{"formula": "isolated Al⁰–Bi⁰ atom pair", "case": "lowest-energy state found, separate α and β spatial orbitals", "xc": "scalar-relativistic CCSD(T)", "remark": "unlike r2SCAN's", "number of spin-up minus spin-down electrons with the atoms 0.5 Å apart": 0.00, "number of spin-up minus spin-down electrons with the atoms 2.2 Å apart": 0.00}
{"formula": "the reaction NH* → H* + N* on Rh(211)", "xc": "harmonic transition-state theory on rev-vdW-DF2", "remark": "this method missed its lab check on barriers", "log₁₀ of the forward rate constant kf (s⁻¹) at 200 °C": 3.4, "log₁₀ of the forward rate constant kf (s⁻¹) at 300 °C": 5.1, "log₁₀ of the forward rate constant kf (s⁻¹) at 400 °C": 6.4, "log10 of the site-normalized backward rate constant in s⁻¹ at unit coverages, 300 °C": 2.9}
{"formula": "4H-silicon carbide", "sg": "P6₃mc, hexagonal", "case": "vacancy–N complex (V_C–N_C), 4H polytype, charge -1, Cs symmetry, atom: the defect's N, with 3 Si as neighbours", "xc": "RPBE at r2SCAN's lattice", "highest local vibrational mode (LVM) frequency with only this atom allowed to move [cm^-1]": 699}
{"formula": "the gas-phase reaction MoO2Br2 + SiH(OSiH3)3 → MoH(O)2Br + SiBr(OSiH3)3", "case": "second reactant: a molecular model of a hydride; surface modeled: silica", "xc": "ωB97X-D3(BJ)", "length of the reacting Mo–Br bond in the first reactant [angstrom]": 2.38, "Mayer bond order in reactant 1 of the Mo–Br bond involved in the reaction": 1.03, "Hirshfeld charge of Mo in the first reactant [e]": 0.83, "length of the reacting Si–H bond in the second reactant [angstrom]": 1.47, "Mayer bond order of the second reactant's reacting silicon–hydrogen bond": 0.97, "Hirshfeld charge q(Si) at the reaction centre of the second reactant [e]": 0.56}
{"formula": "amorphous InGaZnO4", "case": "O atom (neighbours Zn at 1.89 Å (which has 4 O), Zn at 2.03 Å (4 O), Zn at 2.04 Å (3 O), In at 2.45 Å (6 O); 2.59 Å from the defect) at an O vacancy (charge 0; the missing O was bonded to 1 In and 3 Zn; nearest metals Zn at 1.6 Å, Zn at 1.8 Å, In at 1.9 Å, Zn at 2.5 Å and Ga at 3.3 Å)", "xc": "DFT-r2SCAN", "remark": "such values missed their lab check; a learned potential made the glass", "¹⁷O C_Q [MHz]": -2.15, "ηQ": 0.80}
{"formula": "one nickel atom on an unsupported 1H-WS₂ monolayer with two neighbouring columns of sulfur removed", "case": "landing site, 77 atoms in the sheet supercell", "xc": "HSE06+rVV10 on r2SCAN+rVV10 geometries", "energy of the highest occupied state referenced to the atom-side vacuum level [eV]": -5.98, "bottom empty electronic level, measured from the vacuum level on the side where the atom sits [eV]": -4.65}
{"formula": "zincblende SiGe", "case": "vacancy–B complex (V_Si–B_Ge), atomically ordered alloy, net magnetization 0 μB/cell (q = +1), 1 μB/cell (q = 0)", "xc": "HISS + one-dimensional multiphonon theory with HSE06 coupling", "remark": "the carrier changes its orbital on the way; such values missed their lab check badly, and real capture can be far faster", "direct non-radiative multiphonon capture cross-section for holes at 300 K, defect initially in charge state 0 [cm²]": 2e-14}
{"formula": "isolated Co atom on substrate-free 1T-PtS₂ single layer with a cross-layer S vacancy pair on nearest-neighbour top and bottom sites", "xc": "rev-vdW-DF2 on r2SCAN+rVV10 geometries", "remark": "not checked against measurements; the saddle is unconfirmed; the empty opening is metastable; assumes that the spin changes freely; leaving the opening costs more", "trans-sheet penetration energy barrier measured from the as-landed position [eV]": 0.86}
{"formula": "gaseous Si(allyl)Me3", "case": "name: (allyl)trimethylsilane", "xc": "B2GP-PLYP-D3(BJ)//ωB97X-D3(BJ)", "remark": "not checked against measurements", "vertical ionisation energy (VIE) [eV]": 8.90, "adiabatic ionization energy [eV]": 8.19}
{"formula": "gaseous TaO(OMe)3", "case": "name: trimethoxooxotantalum", "xc": "B2GP-PLYP-D3(BJ)//ωB97X-D3(BJ)", "remark": "not checked against measurements; the ion is at best metastable", "EA (adiabatic) [eV]": -0.38, "vertical detachment energy of the anion [eV]": 1.18}
{"formula": "tBuCOOH adsorbed on amorphous HfO2 with 6.7 OH per nm²", "case": "molecularly adsorbed at 0.84 per nm²", "xc": "ωB97M-V//r2SCAN+rVV10", "remark": "not checked against measurements; one small patch, and a learned potential made the glass; at best metastable, as a reacted form is lower in r2SCAN+rVV10", "adsorbate binding energy Eb (more negative = stronger binding) [eV]": -1.59}
{"formula": "isolated S⁰–Ar⁰ atom pair", "case": "zero of energy at infinitely separated atoms, lowest electronic state obtained", "xc": "scalar-relativistic ωB97M-V", "remark": "not checked against measurements", "E_int at R = 2.8 Å [eV]": 0.162, "E_int at R = 3 Å [eV]": 0.059, "E_int at R = 3.25 Å [eV]": 0.005}
{"formula": "V_N near the Al₀.₂₅Ga₀.₇₅N/GaN(0001) interface, with the Al₀.₂₅Ga₀.₇₅N pseudomorphic", "case": "1.0 Å into the Al0.25Ga0.75N from interface 1, the Ga face, (0001), of GaN against Al0.25Ga0.75N, total charge +2, reaction: H in the N vacancy → the vacancy + H on a nearby anion", "xc": "DFT-HSE06", "remark": "one path at one site in one model; the products have a lower arrangement; not checked against measurements", "reverse barrier [eV]": 0.89, "reaction energy, ΔE [eV]": 1.49}
{"formula": "As substitutional at the S site of freestanding single-layer 1T-HfS₂", "xc": "rev-vdW-DF2", "remark": "such values missed their lab check", "(0/-) defect level above the top of the valence band [eV]": 0.44, "(0/-) defect level below the bottom of the conduction band [eV]": 0.78, "Fermi-level position of the 0/-1 charge-state transition, with the vacuum level as zero [eV]": -6.08}
{"formula": "the gas-phase reaction Bi(OiPr)3 → Bi(OH)(OiPr)2 + propene", "xc": "ωB97M-V//PBE0-D3(BJ)", "remark": "not checked against measurements", "ΔH^‡(298 K), single step [kJ/mol]": 247.9, "one-step Gibbs energy of the transition state relative to the reactants at 298 K and 1 bar [kJ/mol]": 243, "one-step Gibbs energy of the transition state relative to the reactants at 500 K and 1 bar [kJ/mol]": 240, "one-step Gibbs energy of the transition state relative to the reactants at 700 K and 1 bar [kJ/mol]": 236}
{"formula": "reaction H₂O* + Cl* → HCl* + OH* on Al-terminated Al₃Ta(110)", "xc": "harmonic transition-state theory on r2SCAN+rVV10//rev-vdW-DF2", "remark": "the same calculation in rev-vdW-DF2 missed its lab check on barriers", "log10 of the site-normalized backward rate constant in s⁻¹ at unit coverages, 300 °C": 11.1}